Computed values

When a neutral Te-on-Bi antisite in a sheet of Bi2Sb2SeTe5 (20-atom cell) is calculated with r²SCAN+rVV10 (remark: doubtful: the moment doesn't fit the electron count, so bands are partly filled on this k-mesh), the calculated gap between filled and empty levels is 0.000 eV.

We ran rev-vdW-DF2 on the point defect Al_Ge (site 4 of 4) in ordered GeS0.25Se0.75 [Pm, #6] (25% Al-doped) and found that its calculated gap between filled and empty levels is 0.000 eV.

We ran PBEsol on As substituting for Te in InTe [P63/mmc] (1 in 16) and found that its calculated gap between filled and empty levels is 0.000 eV.

We ran PBE on a neutral As interstitial in In2GaP2As [Imm2] (30-atom cell) and found that its calculated gap between filled and empty levels is 0.000 eV.

We ran LDA on ordered Al0.25In0.75As [P-43m, #215] and found that its calculated gap between filled and empty levels is 0.000 eV.

We ran HSE06@PBE on ordered GeS0.5Se0.5 [Cm, #8] (remark: doubtful: the step to a band edge, which was taken from another method's bands, may not hold here) and found that its calculated gap between filled and empty levels is 0.126 eV.

We ran PBE+D3(BJ) on BiSb3SeTe5 [R3m, #160] and found that its calculated gap between filled and empty levels is 0.098 eV.

We ran PBE on the point defect Li_i (q = 0) in Cd4Hg2S3Se3 [P3m1, #156] (supercell size: 36 atoms) and found that its calculated gap between filled and empty levels is 0.000 eV.

We ran PBE on the point defect I_Te (site 2 of 3) in Cd5HgS3Te3 [P3m1, #156] (substitution level 1/9) and found that its calculated gap between filled and empty levels is 0.000 eV.

We ran PBE0 on N substituting for O (site 1 of 3) in GeTi3O8 [C222] (4.17% N) and found that its calculated gap between filled and empty levels is 3.010 eV, its net spin moment of the cell is 1 μB and its largest spin moment on one atom is 0.546 μB.

When the point defect Sb_i (q = 0) in ordered In0.25Ga0.5Al0.25Sb [R3m, #160] (supercell size: 32 atoms) is calculated with AM05, the calculated gap between filled and empty levels is 0.000 eV.

When t-Te is calculated with PBE+D3, the calculated gap between filled and empty levels is 0.109 eV.

We ran PBEsol on the point defect Si_W (q = 0) in WMo2Si6 [C222, #21] (supercell size: 36 atoms) and found that its calculated gap between filled and empty levels is 0.000 eV.

We ran HSE03 on the point defect Bi_Sn (next to 3 S and 3 Se) in PbSn2SSe2 [P3m1, #156] (25% Bi-doped) and found that its calculated gap between filled and empty levels is 0.000 eV.

When Ga substituting for Ge in α-GeTe [R3m] (1 in 16) is calculated with PBE, the calculated gap between filled and empty levels is 0.000 eV.

When the point defect Bi_W in ordered W0.5Mo0.5Se2 [P-3m1, #164] (25% Bi-doped) is calculated with PBE+D3(BJ), the calculated gap between filled and empty levels is 0.000 eV.

When the point defect As_Ge in ordered Ge0.25Si0.75 [P-4m2, #115] (substitution level 1/8) is calculated with PBEsol, the calculated gap between filled and empty levels is 0.000 eV.

We ran TPSS on AgCuIn2Te4 [I-4, #82] and found that its calculated gap between filled and empty levels is 0.095 eV.

When V substituting for Ti in Ba2ZrTiO6 [Pmm2] (1 in 4) is calculated with HSE06, the calculated gap between filled and empty levels is 2.923 eV, the net spin moment of the cell is 1 μB and the largest spin moment on one atom is 0.769 μB.

We ran LDA on the point defect F_O (site 2 of 3) in MoO3-II (16.7% F-doped) and found that its calculated gap between filled and empty levels is 0.000 eV.

We ran WC on Sb substituting for Si (site 2 of 6) in SnSi3 [R3m] (1 in 24) and found that its calculated gap between filled and empty levels is 0.000 eV.

When the point defect V_C (q = 0) (4-fold site) in Al6C3N2 [R-3m, #166] (supercell size: 33 atoms) is calculated with r2SCAN, the calculated gap between filled and empty levels is 0.000 eV.

We ran vdW-DF-C09 on the point defect Br_Se (site 2 of 2) in ordered MoS0.5SeTe0.5 [P3m1, #156] (12.5% Br-doped) and found that its calculated gap between filled and empty levels is 0.000 eV.

When the point defect Bi_Sn in rock-salt SnSe [Fm-3m, #225] (6.25% Bi-doped) is calculated with vdW-DF-cx, the calculated gap between filled and empty levels is 0.000 eV.